First-principles data

- Cl5 Hg7 In1 S6 (#2): r²SCAN+rVV10 electron DOS effective mass 0.35 m_0, effective density of states in the conduction band at 300 K 5.2e+18 per cm³, energy separation to the next conduction band 0.81 eV, effective mass of a hole (m*_h) 3.1 m_0, density of states effective mass of holes 3.9 m_0, N_V (300 K) 1.9e+20 per cm³
- Cd1 Mg2 S4 Zn1 (#121): DFT-r2SCAN cadmium 4d occupation number per atom 10, Cd 4d-band center vs. VBM (occupied states) -7.24 eV, zinc 3d occupation number per atom 10, Zn 3d-band center vs. VBM (occupied states) -5.54 eV, sulfur 3p occupation number per atom 5.4, S 3p-band center vs. VBM (occupied states) -1.73 eV